Computed values

Compound	Case	Theory	Remark	Result
stepped Si(001)-2x1:H surface, SB steps, no rebonding at the edge	reaction Si3H8(g) + H* → Si2H5* + SiH4(g) (exchange with a surface group; the molecule's Si atom gives one of its own H atoms to the leaving group, and takes the surface's) at a surface Si atom at a step's edge, periodic surface cell, 4.73 nm²	HSE06-D3(BJ)//r2SCAN+rVV10	not checked against measurements	adsorption energy of the reactant before it reacts (negative values mean binding) -0.56 eV; reaction energy after desorption of the gaseous product, relative to the separated reactants -0.39 eV; reaction energy from separated reactants to adsorbed products, before desorption -0.63 eV; energy cost of desorbing the gaseous product from the surface 0.25 eV
α-cristobalite SiO2(101) with 4.9 F per nm²	ligand transfer F* + GeCl4 → Cl* + GeFCl3, which hands Cl to a top Si atom (originally bonded to 3 O and 1 F), 1.63 nm² cell	RPBE//r2SCAN+rVV10	not checked against measurements	ΔE_ads before reaction (negative if bound) 0.26 eV; ΔE_r from isolated reactants to desorbed products 0.62 eV; reaction energy from the separated reactants to the adsorbed products, before desorption 0.80 eV; desorption energy of the gaseous reaction product -0.18 eV